Zr in No. 194, Si_Zr defect / r2SCAN / local magnetic moment on Si 0.0 μB / defect relaxation volume -14.9 Å3 / minimum Si-Zr distance 3.06 angstrom
a-SiO2 terminated by OH at an areal density of 4.1 nm⁻², band of the C-H stretch of CH2 bonded to C and N (the higher in wavenumber of 2 such; one mode per cell) at the reacting site after the step O-H* + O-Hf(NEtMe)3* → (O)2Hf(NEtMe)2* + HNEtMe (earlier: Hf(NEtMe)4 binds at O-H and loses NEtMe as HNEtMe), simulation cell of 1.5 nm² / PBEsol (remark: not checked against measurements; one small patch, and a learned potential made the glass; the product may have lower forms; rough, from few k-points) / IR intensity per cell summed over both in-plane directions 18 km/mol